monoclinic zirconium(IV) oxide, point defect Ni(Zr), charge 0, spin 1, about C1 symmetry, nucleus: O with 3 Zr at 2.05 to 2.20 Å, 4.08 Å from the atom with the most spin by PBEsol on HSE06 geometries (remark: a lower, rearranged state exists; not a gapped ground state in this method) -> ¹⁷O isotropic hyperfine coupling constant -2.89 MHz, electron–nuclear dipolar coupling constant T for ¹⁷O (A∥ = A_iso + 2T) -5.07 MHz, net unpaired spin inside the atomic Voronoi polyhedron 0.063 electrons
monoclinic hafnium(IV) oxide (space group No. 14), nearest-neighbor Lu(Hf)–Zr(Hf) pair, charge 0, spin 1/2, about C1 symmetry, nucleus: O with 3 Hf at 2.04 to 2.20 Å, 2.69 Å from the atom with the most spin by PBEsol on HSE06 geometries -> ¹⁷O isotropic hyperfine coupling constant -6.75 MHz, electron–nuclear dipolar coupling constant T for ¹⁷O (A∥ = A_iso + 2T) -12.4 MHz, quadrupolar coupling constant χ of oxygen-17 -1.50 MHz, net unpaired spin inside the atomic Voronoi polyhedron 0.080 electrons
ZrSiO4 (space group I41/amd), La on Zr's site next to interstitial H, charge +1, spin 1/2, about C1 symmetry, nucleus: O with 1 Si at 1.60 Å, 1 Zr at 2.19 Å and 1 La at 2.40 Å, 2.6 Å from the atom with the most spin by DD-PBE0 on HSE06 geometries (remark: this charge is never the stable one) -> ¹⁷O isotropic hyperfine coupling constant -1.46 MHz, electron–nuclear dipolar coupling constant T for ¹⁷O (A∥ = A_iso + 2T) -6.20 MHz, quadrupolar coupling constant χ of oxygen-17 -3.84 MHz, net unpaired spin inside the atomic Voronoi polyhedron 0.033 electrons
alpha-aluminum(III) oxide, nearest-neighbor Ge(Al)–Y(Al) pair, charge 0, spin 1/2, about C3 symmetry, nucleus: O with 2 Al at 1.83 to 1.85 Å, 1 Ge at 2.12 Å and 1 Y at 2.27 Å, 2.12 Å from the atom with the most spin, mean of 3 alike by PBEsol on HSE06 geometries (remark: this charge is never the stable one) -> ¹⁷O isotropic hyperfine coupling constant -64.1 MHz, electron–nuclear dipolar coupling constant T for ¹⁷O (A∥ = A_iso + 2T) -10.9 MHz, quadrupolar coupling constant χ of oxygen-17 3.09 MHz, net unpaired spin inside the atomic Voronoi polyhedron 0.071 electrons
cubic yttrium sesquioxide, nearest-neighbor Hf(Y)–Zr(Y) pair, charge +1, spin 1/2, on the Y site with 6 O at a mean 2.28 Å and the Y site with 6 O at a mean 2.28 Å, about C1 symmetry, nucleus: O with 1 Zr at 2.13 Å and 3 Y at 2.26 to 2.33 Å, 2.13 Å from the atom with the most spin by PBEsol on HSE06 geometries -> ¹⁷O isotropic hyperfine coupling constant -8.10 MHz, electron–nuclear dipolar coupling constant T for ¹⁷O (A∥ = A_iso + 2T) -4.54 MHz, quadrupolar coupling constant χ of oxygen-17 -1.28 MHz, net unpaired spin inside the atomic Voronoi polyhedron 0.074 electrons
HfZrO4 (space group Pc), Si on Hf's site next to W on Hf's site, polar orthorhombic phase, Hf and Zr in alternate (001) planes, charge +1, spin 1/2, about C1 symmetry, nucleus: O with 1 W at 2.08 Å and 2 Zr at 2.11 to 2.17 Å, 2.08 Å from the atom with the most spin by DD-PBE0 on HSE06 geometries -> ¹⁷O isotropic hyperfine coupling constant -0.94 MHz, electron–nuclear dipolar coupling constant T for ¹⁷O (A∥ = A_iso + 2T) -5.66 MHz, quadrupolar coupling constant χ of oxygen-17 -1.70 MHz, net unpaired spin inside the atomic Voronoi polyhedron 0.040 electrons
quartz (silicon(IV) oxide) (space group No. 154), nearest-neighbor Ga(Si)–Li(i) pair, charge +1, spin 1/2, about C1 symmetry, nucleus: O with 2 Si at 1.59 to 1.64 Å, 2.52 Å from the atom with the most spin by HSE06 (remark: HSE06, which gave the structure, may spread the hole too far) -> ¹⁷O isotropic hyperfine coupling constant -11.6 MHz, electron–nuclear dipolar coupling constant T for ¹⁷O (A∥ = A_iso + 2T) -13.6 MHz, quadrupolar coupling constant χ of oxygen-17 -4.81 MHz, EFG asymmetry parameter η 0.34, net unpaired spin inside the atomic Voronoi polyhedron 0.073 electrons, integrated s spin density inside the atomic PAW sphere 0.002 electrons
beta-gallium sesquioxide (space group No. 12), nearest-neighbor Ge(Ga)–Ti(Ga) pair, charge +1, spin 1/2, on the Ga site with 4 O at a mean 1.84 Å and the Ga site with 6 O at a mean 2.00 Å, about C1 symmetry, nucleus: O with 2 Ga at 1.82 to 1.94 Å and 1 Ti at 2.00 Å, 2.0 Å from the atom with the most spin by r²SCAN on HSE06 geometries (remark: in a test radical the isotropic part was over 25% off the all-electron value) -> ¹⁷O isotropic hyperfine coupling constant 2.04 MHz, electron–nuclear dipolar coupling constant T for ¹⁷O (A∥ = A_iso + 2T) -2.05 MHz